Simulation summary

Within rev-vdW-DF2, the band of the Ge-H stretch of GeH2 bonded to two Si (the higher in wavenumber of 2 such; one mode per cell) at the reacting site before the step Cl* + H* → HCl(g) (with both atoms from the first of two neighbouring top atoms that aren't dimerised (SiH-Cl and GeH-H); each site atom also has an outer H) on otherwise H-covered Si(001)-2×1 (2.4 nm² cell) is found to have an ω_harm of 2074 cm-1.